Crystal  Case  Functional  Remark  Solution energy of Nb taking up monoclinic NbON and giving off monoclinic ZrO2 [eV per Nb]
vacuum-separated ZrO2 (001) slab containing 6 cation planes and constructed from the non-centrosymmetric orthorhombic structure (space group Pca2_1)  polar axis c, 1×2 cell, with 2 × (OH⁻ added on the positive face and H⁺ added on the negative face), doped with 1 Nb for Zr and 1 N for O per 53 Å² cell, dopants in the outermost cation layer at the polarization's positive face  one-shot HSE06 on r2SCAN+rVV10 orbitals and geometries  not checked against measurements; includes a lasting rearrangement of the host  -0.629